According to r2SCAN, the (010) surface plane of AsAuTe (Cm, monoclinic) (10.0 Å thick film) has a N(E) within ~0.2 eV of E_F of 0.350 states/eV per atom.